Computed values

HSE06 predicts that Re₃N in P6̄m2, #187 (r2SCAN-optimized geometry) has an areal ballistic conductance for transport normal to the (0001) plane of 0.978 ×10¹⁵ S/m², an areal ballistic conductance for transport normal to the (101̄0) plane of 0.707 ×10¹⁵ S/m², an areal ballistic conductance for transport normal to the (112̄0) plane of 0.718 ×10¹⁵ S/m² and an areal ballistic conductance for transport normal to the (101̄1) plane of 0.795 ×10¹⁵ S/m².
r²SCAN predicts that Zr at the fcc Cu Σ9 (221)[11̄0] symmetric tilt GB (solute replacing Cu at 0.5 Å from the GB plane, coverage of 1 atom per 0.77 nm²) (remark: this method missed its lab check) has an E_seg relative to a substitutional site in bulk Cu (negative if bound) of 0.04 eV.
r2SCAN+rVV10 gives the reaction Si-F + NH3 → Si-NH2 + HF of one molecule with one Si-F bond in amorphous Si₃₆F₈O₆₈ representing fluorosilicate glass (SiOF) with 7 at.% F (at one 1.58 Å bond picked for a low transition state, with the attacked Si bonded to F at 1.58, O at 1.60, O at 1.61 and O at 1.62 Å, and the leaving F to Si at 1.58 Å, the 1st of 2 such) (remark: barely checked against measurements; the glass is a bond-switching model; other bonds change too; probably about 0.2 eV too low, to judge by coupled cluster on molecules; the highest of 2 saddles) an energy of the transition state with respect to the separated reactants (free molecule and glass) of 0.45 eV and an activation energy Ea from the lowest-energy pre-reaction state at the bond of 0.68 eV.
rev-vdW-DF2//r2SCAN+rVV10 predicts that CF₂/Cl/Si₀.₅Ge₀.₅(100)-(2×1) with 1 ML Cl, i.e. one Cl per surface dimer atom (coverage 0.82 per nm², reacted: its C on 1 Ge and 1 Si, inserted into a surface bond, and in the surface 1 Ge-Si bond opened) (remark: not checked against measurements; one random arrangement of the alloy; other products may be lower) has a ΔE_ads, reactive, from the gas phase (exothermic < 0) of -1.94 eV.
LAK on r2SCAN geometries predicts that a Ga atom (bonded to 6 O at 1.88 to 2.17 Å) in amorphous In-Ga oxide (In:Ga = 1:1) (defect-free, quenched sample 3) (remark: such values missed their lab check; a learned potential made the glass) has a ⁷¹Ga NMR quadrupolar coupling parameter C_Q of 23.5 MHz.
optB88-vdW//rev-vdW-DF2 gives the reaction Ir(C2H4)2(acac)* + O* → Ir(CH3C(O)CC(CH3)O)(C2H4)2* + OH* on Ir(211) (acac: acetylacetonate) (remark: the same calculation in rev-vdW-DF2 missed its lab check) an E_act vs. separately adsorbed reactants of 1.59 eV.
HISS predicts that an interstitial O2 molecule in amorphous In-Ga-Zn oxide (In:Ga:Zn = 2:1:2) (at a site beside a void where it rests at charge 0 as a triplet O2 molecule, with O bonded to no metal, and O bonded to Zn at 2.32 Å) (remark: a learned potential made the glass; not checked against measurements, and a related check on crystals missed; one site in one model; includes a lasting rearrangement of the glass) has an effective U parameter (correlation energy) of 0.03 eV.
r2SCAN+rVV10//rev-vdW-DF2 predicts that the formation of surface-bound Al(CH₃CH(CH₂)CH₃)F and CH₃CH(CH₂)CH₃ species from adsorbed Al(CH₃CH(CH₂)CH₃)2F on the (110) face of NiAl terminated by aluminum and nickel (remark: this method puts whole depositions too far uphill) has a surface reaction energy ΔE, each adsorbate in its own cell of 0.09 eV.
RPBE//rev-vdW-DF2 predicts that the reaction RuH2(PF3)4(g) + 4 N2O(g) → Ru(s) + 4 POF3(g) + H2(g) + 4 N2(g) (remark: this method missed its lab check, putting depositions too far uphill) has a reaction energy from total electronic energies of -10.20 eV, a thermodynamic driving force as ΔG of reaction at 200 °C, each gas at 1 bar of -13.03 eV, a thermodynamic driving force as ΔG of reaction at 300 °C, each gas at 1 bar of -13.56 eV and a thermodynamic driving force as ΔG of reaction at 400 °C, each gas at 1 bar of -14.09 eV.
optB88-vdW//rev-vdW-DF2 predicts that cyclo[CH(O)CHCHCHCHCH]* → C₆H₆* + O* on Mo(110) (remark: the same calculation in rev-vdW-DF2 missed its lab check) has an Ea from the adsorbed reactant of 0.19 eV.
ωB97X-D3(BJ) gives gaseous GeH3(SiMe3) (name: (trimethylsilyl)germane) a zero point energy (ZPE) of 3.677 eV.
ωB97M-V//r2SCAN+rVV10 predicts that Ge(100)-(2×1) with one OH and one H on each dimer (OH all on the same side of the row) and adsorbed CO (coverage 0.78 per nm², reacted: CHO2 (with OH from the surface, on Ge)) (remark: not checked against measurements; other products may be lower) has a ΔE_ads, reactive, from the gas phase (exothermic < 0) of -0.84 eV.
CCSD(T)//ωB97X-D3(BJ) gives gas-phase negative ion formation via e⁻ + WHCl → WH + Cl⁻ (remark: not checked against measurements) a thermochemical threshold at 0 K of 0.78 eV.
r2SCAN+rVV10 predicts that P21/c-phase ZrO₂ with 12.5% of cation sites La, 6.25% of cation sites Si and 3.12% of O sites vacant to compensate charge (no applied stress, one SQS realization with cell contents Zr₂₆La₄Si₂O₆₂) has a mean static dielectric constant at fixed strain of 20.5, a smallest principal static relative permittivity, strain-clamped of 18.2, an intermediate principal component of the static permittivity tensor (clamped) of 20.5 and a greatest principal value of the static relative permittivity tensor at zero strain change of 22.9.
r2SCAN+rVV10 predicts that the reaction RuO4 → RuO3* + O* at a full inhibitor layer of benzotriazole (bound by benzotriazole → C6H4N3* + ½ H2; 5.0 per nm²), less one molecule per cell, on pristine TiN(100) (1.78 nm² supercell) has an interatomic distance between the reacting ruthenium and oxygen atoms at the transition state of 3.93 angstrom, an interatomic distance between the reacting ruthenium and titanium atoms at the transition state of 3.43 angstrom and an interatomic distance between the reacting oxygen and titanium atoms at the transition state of 1.72 angstrom.
HSE06 gives As_Se point defect in suspended monolayer 2H-WSe₂ (remark: depends on the cell's size; not checked against measurements) a neutral formation energy referenced to solid As and solid Se of 1.84 eV.